optB88-vdW predicts that Co2Nb in P63/mmc ((0001)-plane biaxial strain: +1.6%) has a computed band-gap energy of 0.00 eV. In experiments on unstrained Co2Nb (MgCu2 type, Fd-3m), the band gap is 0 eV (a metal, no gap).